According to DFT (PBEsol), the (0001) surface plane of I3Np (P63/m, #176) (slab thickness = 6.8 Å) (remark: not the ground state) has a specific surface energy of 0.3 J m⁻². According to DFT (PBEsol), the point defect Ag_{Mg} in AlMgPt2 (I4/mmm, #139) (1 out of 8) has an electronic DOS in a window of about ±0.4 eV centered on the Fermi energy of 0.250 states/eV per atom. At the hybrid DFT (HSE06) level, the point defect As_{Bi} (3-fold site) in HP-Bi2O3 (P31c, #159) (1 out of 16) (remark: doubtful: the cells may differ in a second way, such as a distortion that only some of them made, so their differences needn't come from the stated change) shows a calculated widest DOS gap near the Fermi level E_F of 2.964 eV and a calculated electronic gap between occupied and empty levels of 2.964 eV. In the lab, undoped Bi2O3 (phase not stated) shows a band gap of 2.8 eV (300 K, direct). According to DFT (r2SCAN), the (11-20) surface of V2CoNiSi2 (R-3m) (5.7 Å film) has a specific surface energy of 1.9 J m⁻². At the DFT (r2SCAN) level, Cl3IPdRb2 (Amm2, #38) shows a volume per atom of 35 Å3/atom. At the EAM (force field) level, Au3Cu2 (I4/mmm, #139) shows a volume per atom of 15 Å3/atom. According to DFT (r2SCAN), Ge4La3Pt2 (C2/m, #12) has a calculated band gap E_g of 0.0 eV. At the MGGAC level, the point defect Se_{S} (site 1 of 8) in MoS8TaW2 (Cm, #8) (1 out of 32) shows an electronic DOS in a window of about ±0.4 eV centered on the Fermi energy of 0.226 states/eV per atom. At the PET-OMat-S (machine-learned potential) level, the (0 0 1) surface plane of CsI2Li (Immm, #71) (slab thickness = 8.6 Å) shows a specific surface energy of 0.1 J m⁻². According to HLE16, Al2GaP2Sb (I-4m2, #119) (remark: doubtful) has a harmonic average of the effective mass of holes over crystal directions of 0.290 m₀. At the DFT (LDA) level, Cu5Ta (P4/mmm, #123) shows an electronic DOS in a window of about ±0.2 eV centered on the Fermi energy of 0.497 states/eV per atom. At the DFT (r2SCAN) level, the point defect V_{Al}[0] in Al2Hf3InNiRh2 (Cm, #8) (supercell size: 27 atoms) (remark: doubtful: the result may have an error that comes from the set-up or the analysis) shows an average outward relaxation of the first-neighbor shell around the defect of -0.200 Å. At the DFT (r2SCAN) level, the (1 0 1) surface plane of AuIn4Rh (P4/mmm, #123) (slab thickness = 7.4 Å) (remark: doubtful) shows an electronic DOS in a window of about ±0.2 eV centered on the Fermi energy of 0.488 states/eV per atom. According to MS-B86bl, the (0001) surface plane of Ni3W (P63/mmc, #194) (slab thickness = 8.4 Å) has an electronic DOS in a window of about ±0.2 eV centered on the Fermi energy of 0.726 states/eV per atom. At the DFT (PBEsol) level, the (110) surface of PtPd5Ag4 (P4/mmm) (5.9 Å film) shows an electronic DOS in a window of about ±0.2 eV centered on the Fermi energy of 0.993 states/eV per atom. According to optB86b-vdW, the point defect B_{i}[0] in Ga3GePd4 (R3, #146) (vs. pure elements, 32 atoms/cell) (remark: doubtful: it includes the strain energy of another functional's geometry) has a defect formation enthalpy ΔH_f of 2.8 eV. At the DD-r2SCANH level, As substituting for Sn (2-fold site) in CaSn2O4 (Imma) (8.33% As) shows a calculated widest DOS gap near the Fermi level E_F of 2.587 eV, a calculated electronic gap between occupied and empty levels of 2.587 eV, a M_tot per cell of 1 μB and a max. atomic spin moment m_s of 0.207 μB. At the hybrid DFT (HSE06) level, the (11-20) surface plane of GeHgS (P3m1, #156) (slab thickness = 10.7 Å) shows an ionization potential of 5.4 eV. According to PBEsol+D3(BJ), AgLiO2Sr (P-4m2, #115) (remark: doubtful: it includes the strain energy of another functional's geometry) has an E_f of -1.7 eV atom⁻¹. According to MACE-MPA-0 (machine-learned potential), the (001) surface of Au3Ga2Al (Pmmn) (15.7 Å film) has a specific surface energy of 0.6 J m⁻². At the EAM (force field) level, Al2Ni3Pd6Pt5 (C2, #5) shows a polycrystalline transverse sound velocity of 2.116 km/s and a θ_D from elastic constants of 293.8 K. According to DFT (r2SCAN), the point defect Hf_{La} in La2Mg6Si3 (P31m, #157) (1 out of 12) has an electronic DOS in a window of about ±0.4 eV centered on the Fermi energy of 0.216 states/eV per atom. At the hybrid DFT (HSE06) level, the point defect V_{N}[0] in Al2In2NP3 (P3m1, #156) (supercell size: 32 atoms) shows a calculated electronic gap between occupied and empty levels of 0.000 eV. At the mBEEF level, the point defect V_{O}[0] (next to 1 Ru) in Ba3LiO9Ru2 (P-3m1, #164) (supercell size: 30 atoms) shows an electronic DOS in a window of about ±0.4 eV centered on the Fermi energy of 0.647 states/eV per atom.